Crystal  Case  Functional  Remark  Result
N_i point defect near the interface of a-Al2O3 on a-InGaZnO4  1.1 Å into the amorphous InGaZnO4 from interface 1, bonded to 1 Ga + 2 O at charge +3, bonded to 1 Al + 1 Ga + 1 O + 1 Zn at charge -1, Fermi level at the VBM of amorphous InGaZnO4, against N2 molecules  HSE  one site in one model; a lower electronic state wasn't relaxed; not checked against measurements  E_f (q = +1) 0.66 eV
Al(CH3)2(ads) on (Al,Rh)-terminated RhAl(110) (Rh precoverage = 15.8 atoms/nm²)  1.01 nm² surface supercell  rev-vdW-DF2  this method missed its lab check on clean surfaces; an adsorbed state may be short-lived  ΔE_f (vs. Al(s), CH4(g), H2(g)) -0.67 eV; adsorption energy penalty vs. the clean surface (positive = weaker binding) -0.54 eV
V_O near an interface of ZrO2/SiO2/Si(001)  2.8 Å into the amorphous ZrO2 from interface 3, the second interface of SiO2 with ZrO2, at a site bonded to 4 Zr, Fermi level at the VBM of Si, against O2 molecules  HISS  one site in one model; the defect moves or rebonds away from this site; a lower structure may be missing; not checked against measurements  E_f (q = +2) 4.59 eV
V_O near the Si4O5N2/Si(001) interface  d = 4.8 Å into a-Si4O5N2 from interface 2, 2 Si nearest neighbors, E_F − E_V(Si) = 0, O2-molecule chemical potential  HSE  one site in one model; the carrier is trapped on other atoms nearby; its rebonding leaves an atom further out short of a bond; not checked against measurements  E_f (q = +1) 6.29 eV
Si-terminated CoSi2(111) with 6.1 Si per nm² preadsorbed plus adsorbed atomic H  1.49 nm² surface supercell  RPBE//rev-vdW-DF2  the same calculation in rev-vdW-DF2 missed its lab check on clean surfaces; the surface itself rearranges  formation energy with H2(g) as the reference state -0.43 eV
cyclo[CCHCHCHCH] adsorbed on Si-terminated PtSi(011) (axes b < a < c) precovered with 12.7 Pt per nm²  1.58 nm² cell  rev-vdW-DF2  this method missed its lab check on clean surfaces; the surface itself rearranges; the layer rearranges into a lower form than its reference; an adsorbed state may be short-lived; the layer is metastable  formation energy with CH4(g) and H2(g) as reference states 5.43 eV; adsorption energy penalty vs. the clean surface (positive = weaker binding) 0.09 eV
Si(CH3)2 on θ-CuAl2(101), Al/Cu termination  -  r²SCAN+rVV10//rev-vdW-DF2  the same calculation in rev-vdW-DF2 missed its lab check  formation energy relative to CH4(g), SiH4(g) and H2(g) 0.17 eV
one H substituting for O in amorphous SnO2  site average, E_F at the conduction-band edge, referenced to ½O2 and ½H2  HSE  a learned potential made the glass; not checked against measurements  E_f (q = +1) 2.45 eV
Al(CH3CH(CH2)CH3)(dmap) adsorbed on Al-terminated Ni2Al3(10-11)  dmap: 1-dimethylamino-2-propoxide  rev-vdW-DF2  this method missed its lab check  E_f [Al(s)/CH4(g)/H2O(g)/NH3(g)/H2(g) references] 3.76 eV
interstitial H near the interface of HfO2 on Ge(001)  1.2 Å into the Ge from interface 2, the lower (001) face of Ge against HfO2, bonded to 1 O at charge +1, bonded to 1 O at charge -1, Fermi level at the VBM of Ge, against H2 molecules  HSE  one site in one model; includes a wider rearrangement of the stack; the H stays a proton, with its electrons on the stack's own atoms; its depth differs with its charge; not checked against measurements  E_f (q = -1) 0.96 eV
Zn on Si's site near the interface of amorphous SiO2 on amorphous InGaZnO4  1.1 Å into the amorphous SiO2 from interface 1, at a site bonded to 4 O, Fermi level at the VBM of amorphous InGaZnO4, against hcp Zn and Si  HSE  one site in one model; includes a wider rearrangement of the stack; not converged with the cell's size; a hybrid's energy for a metal is a doubtful reference; not checked against measurements  E_f (q = 0) 7.60 eV; E_f (q = -1) 8.96 eV; E_f (q = -2) 10.19 eV
SiH2Cl adsorbed on Si-terminated Mo3Si(110) precovered with 3.7 N(CH3)2 per nm²  1.35 nm² cell  r²SCAN+rVV10//rev-vdW-DF2  the same calculation in rev-vdW-DF2 missed its lab check on clean surfaces; the layer rearranges into a higher form than its reference, and a lower one may exist; the search may have missed a lower arrangement of the layer  formation energy relative to SiH4(g), HCl(g) and H2(g) -1.78 eV; adsorption energy penalty vs. the clean surface (positive = weaker binding) 0.24 eV
NH2 on the (321) surface of molybdenum precovered with 7.2 bromine atoms per nm²  1.11 nm² surface supercell  RPBE//rev-vdW-DF2  the same calculation in rev-vdW-DF2 missed its lab check on clean surfaces  formation energy with NH3(g) and H2(g) as reference states -0.55 eV; adsorption energy penalty vs. the clean surface (positive = weaker binding) 0.76 eV
Ga on Si's site near the interface of SiO2 on the polar faces of Al0.25Ga0.75N  2.3 Å into the amorphous SiO2 from interface 1, the metal face, (0001), of Al0.25Ga0.75N against SiO2, at a site bonded to 4 O, Fermi level at the VBM of Al0.25Ga0.75N, against α-Ga and Si  HISS  one site in one model; a hybrid's energy for a metal is a doubtful reference; not checked against measurements  E_f (q = -1) 6.43 eV
CH2CH(CH2)NH2 adsorbed on the (100) facet of NiAl with Al as the terminating layer  -  rev-vdW-DF2  this method missed its lab check  formation energy relative to CH4(g), NH3(g) and H2(g) 0.46 eV
Al/Ru-terminated RuAl(110) with adsorbed NH  -  rev-vdW-DF2  this method missed its lab check  formation energy with NH3(g) and H2(g) as reference states -0.56 eV
SiI2OH adsorbed on the (110) facet of Mo5Si3 with Si as the terminating layer  -  r²SCAN+rVV10//rev-vdW-DF2  the same calculation in rev-vdW-DF2 missed its lab check; some starts fell apart, so it may be short-lived  energy of formation from H2O(g), SiH4(g), HI(g) and H2(g) -3.92 eV
Al(hfac) adsorbed on Rh(100)  hfac: hexafluoroacetylacetonate  optB88-vdW//rev-vdW-DF2  the same calculation in rev-vdW-DF2 missed its lab check  E_f [Al(s)/H2O(g)/CH4(g)/HF(g)/H2(g) references] 5.33 eV
N_Si near the SiO2/Si(001) interface  1.5 Å into the Si from interface 2, at a site bonded to 2 O + 2 Si, Fermi level at the VBM of Si, against N2 molecules and Si  r²SCAN  one site in one model; not checked against measurements  E_f (q = -2) 5.75 eV
PF3-precovered Ir(111) (2.9 PF3 per nm²) with adsorbed CH3O  1.03 nm² surface supercell  RPBE//rev-vdW-DF2  the same calculation in rev-vdW-DF2 missed its lab check on clean surfaces  formation energy relative to CH4(g), H2O(g) and H2(g) 2.03 eV; adsorption energy penalty vs. the clean surface (positive = weaker binding) 0.05 eV
H interstitial near the interface between HfO2 and Ga-terminated GaAs(001)  2.5 Å into the GaAs from interface 2, the lower cation-terminated (001) face of GaAs against HfO2, bonded to 1 As at charge +1, bonded to 1 Ga at charge -1, Fermi level at the VBM of GaAs, against H2 molecules  r²SCAN  one site in one model; not checked against measurements  E_f (q = +1) 0.77 eV; E_f (q = 0) 1.65 eV; E_f (q = -1) 1.75 eV
SiH3SiH2 adsorbed on Si-terminated NbSi2(10-12) precovered with 6.5 Br per nm²  1.53 nm² surface supercell  optB88-vdW//rev-vdW-DF2  the same calculation in rev-vdW-DF2 missed its lab check on clean surfaces; the surface itself rearranges; the layer rearranges into a higher form than its reference, and a lower one may exist; an adsorbed state may be short-lived  formation energy with SiH4(g) and H2(g) as reference states -0.33 eV
C_i near the interface of nitrided SiO2 with polar-face 4H-SiC  0.4 Å into the 4H-SiC from interface 1, the Si face, (0001), of 4H-SiC against nitrided SiO2, bonded to 4 Si at charge +2, bonded to 4 Si at charge -2, Fermi level at the VBM of 4H-SiC, against graphite  HISS  one site in one model; the defect moves or rebonds away from this site; not checked against measurements  E_f (q = +1) 3.46 eV; E_f (q = 0) 5.01 eV; E_f (q = -1) 7.58 eV; E_f (q = -2) 10.82 eV
Ta(CH3OH)(CH3O)4N adsorbed on the nitrogen-terminated (10-11) face of epsilon-phase TaN  -  rev-vdW-DF2  this method missed its lab check; some starts fell apart, so it may be short-lived  E_f [Ta(s)/CH4(g)/H2O(g)/NH3(g)/H2(g) references] -2.63 eV